BaMgCuAs2 [I-4m2, no. 119]
functional: r2SCAN
interband ε2 (0.5 eV): 22
interband ε2 (0.75 eV): 11
interband ε2 (1 eV): 7.7
interband ε2 (1.25 eV): 4.0
interband ε2 (1.5 eV): 2.8
interband ε2 (2 eV): 5.1

FeRh5Ga2 [I4/mmm]
functional: r2SCAN
interband ε2 (0.5 eV): 69
interband ε2 (0.75 eV): 63
interband ε2 (1 eV): 61
interband ε2 (1.25 eV): 53
interband ε2 (1.5 eV): 46
interband ε2 (2 eV): 30

Fe2Rh [P-3m1, no. 164]
functional: r2SCAN
interband ε2 (3 eV): 22
interband ε2 (5 eV): 7.0

LuRh3B2 [P6/mmm, no. 191]
functional: r2SCAN
interband ε2 (3 eV): 13
interband ε2 (5 eV): 8.5

Sc2PTe [P63/mmc]
functional: r2SCAN
interband ε2 (0.5 eV): 0.02
interband ε2 (0.75 eV): 1.5
interband ε2 (1 eV): 6.3
interband ε2 (1.25 eV): 8.6
interband ε2 (1.5 eV): 9.7
interband ε2 (2 eV): 14

Th2AlSi2 [Immm, no. 71]
functional: r2SCAN
interband ε2 (0.5 eV): 55
interband ε2 (0.75 eV): 34
interband ε2 (1 eV): 35
interband ε2 (1.25 eV): 35
interband ε2 (1.5 eV): 31
interband ε2 (2 eV): 27

Mg3Au2In [P4/mmm, no. 123]
functional: r2SCAN
interband ε2 (3 eV): 4.9
interband ε2 (5 eV): 2.4

LaPdPtIn [R3m, no. 160]
functional: r2SCAN
interband ε2 (0.5 eV): 73
interband ε2 (0.75 eV): 42
interband ε2 (1 eV): 25
interband ε2 (1.25 eV): 18
interband ε2 (1.5 eV): 12
interband ε2 (2 eV): 8.7

Ag2Zn [P-3m1]
functional: r2SCAN
interband ε2 (3 eV): 3.3
interband ε2 (5 eV): 3.7

rock-salt YbSe [Fm-3m, no. 225]
functional: r2SCAN+rVV10
interband ε2 (0.5 eV): 27
interband ε2 (0.75 eV): 15
interband ε2 (1 eV): 9.4
interband ε2 (1.25 eV): 6.7
interband ε2 (1.5 eV): 5.4
interband ε2 (2 eV): 3.7

CaRu2Ga3 [P6/mmm, no. 191]
functional: r2SCAN
interband ε2 (0.5 eV): 60
interband ε2 (0.75 eV): 29
interband ε2 (1 eV): 29
interband ε2 (1.25 eV): 18
interband ε2 (1.5 eV): 12
interband ε2 (2 eV): 11

Y2MnRu3 [R-3m, no. 166]
functional: r2SCAN
interband ε2 (3 eV): 16
interband ε2 (5 eV): 7.3

Cu2PdSi [Cmcm, no. 63]
functional: r2SCAN
interband ε2 (3 eV): 10
interband ε2 (5 eV): 6.7

CaSc2Zr3N6 [C2/m]
functional: r2SCAN
interband ε2 (0.5 eV): 12
interband ε2 (0.75 eV): 4.6
interband ε2 (1 eV): 2.7
interband ε2 (1.25 eV): 1.3
interband ε2 (1.5 eV): 0.75
interband ε2 (2 eV): 0.40

YHfRhIr [F-43m]
functional: r2SCAN
interband ε2 (3 eV): 7.8
interband ε2 (5 eV): 11

FePd [P4/nmm, no. 129]
functional: r2SCAN
interband ε2 (0.5 eV): 60
interband ε2 (0.75 eV): 50
interband ε2 (1 eV): 34
interband ε2 (1.25 eV): 22
interband ε2 (1.5 eV): 26
interband ε2 (2 eV): 20